Calculated properties

A 2D slab of W3S4Se2 (Cm) (1L) was studied in LDA (remark: doubtful), where its electron affinity equals 3.65 eV.
The (100) surface of Mg2Ti3O8 (C2/m) (film thickness 9.7 Å) was studied in PBE, where its electron affinity equals 3.02 eV.
A 2D slab of PbSe (lead(II) selenide) was studied in LDA (remark: doubtful), where its electron affinity equals 4.82 eV.
Within PBE, a (110) film of GaSb (about 9 Å thick, with P for the outermost Sb) is found to have an electron affinity of 4.54 eV.
Within HSE06@PBE, the (001) surface of β-InGaO3 (film thickness 11.8 Å) is found to have an electron affinity of 5.74 eV.
Within HSE06@PBE, the (11-20) surface of ZnSiN2 (zinc silicon nitride) (R3m) (film thickness 6.2 Å) is found to have an electron affinity of 3.90 eV.
The (001) surface of CdO (Fm-3m) (4.7 Å film) was studied in RPBE, where its electron affinity equals 4.68 eV.
The (11-20) surface of Al3BiAsSb (P3m1) (film thickness 8.6 Å) was studied in r2SCAN, where its electron affinity equals 3.99 eV.
Within PBEsol, the (110) surface of Ge2N2O (Cmc21) (4.9 Å film) is found to have an electron affinity of 4.72 eV.
Within r2SCAN, the (0001) surface of A-type Y2O3 (P-3m1) (11.6 Å film) is found to have an electron affinity of 1.81 eV. As measured, Y2O3 (Ia-3) has an electron affinity of 1.84 eV.
The (010) surface of GeSiO4 (Cmmm) (film thickness 12.2 Å) was studied in r2SCAN+D3(BJ), where its electron affinity equals 4.94 eV.
Within HSE06@PBE, the (110) surface of chalcopyrite CdSnP2 (I-42d) (4.2 Å film) is found to have an electron affinity of 3.94 eV. Experiment gives CdSnP2 (chalcopyrite, I-42d) an electron affinity of 4.41 eV.
The (001) surface of orthorhombic SrCuO2 (film thickness 8.0 Å) was studied in optB86b-vdW, where its electron affinity equals 3.61 eV.
Within HSE06, a 2D slab of 3R-tungsten disulphide (R3m) (2L) (remark: doubtful) is found to have an electron affinity of 3.64 eV.
A 2D slab of Sn6TeSSe10 was studied in HSE06@PBE (remark: doubtful), where its electron affinity equals 5.07 eV.
A sheet of SnGeSe2 (Pmc21) (1 layer) was studied in LDA (remark: doubtful), where its electron affinity equals 4.02 eV.
The (11-20) surface of In3PAsSb (P3m1) (film thickness 8.7 Å) was studied in HSE06, where its electron affinity equals 3.70 eV.
Within rSCAN, the (110) surface of SrCaPCl (P4/mmm) (film thickness 6.1 Å) is found to have an electron affinity of 2.29 eV.
Within HSE06@PBE, the (010) surface of SbPO4 (antimony(III) phosphate) (P2_1/m) (film thickness 18.2 Å) (remark: doubtful) is found to have an electron affinity of 2.65 eV.
The (010) surface of Pb2Bi2Te5 (Cm) (12.7 Å film) was studied in PBE, where its electron affinity equals 3.56 eV.
Within PBE+D3, the (001) surface of LaSbO4 (lanthanum orthoantimonate) (Pbcn) (film thickness 7.7 Å) is found to have an electron affinity of 4.32 eV.
Within HSE06, a 2D slab of 3R-molybdenum diselenide (2L) (remark: doubtful) is found to have an electron affinity of 3.83 eV.
Within HSE06, the (110) surface of rocksalt scandium mononitride (film thickness 9.6 Å) is found to have an electron affinity of 2.50 eV.
Within r2SCAN, the (001) surface of ferruccite (sodium fluoborate) (film thickness 10.3 Å) is found to have an electron affinity of 0.89 eV.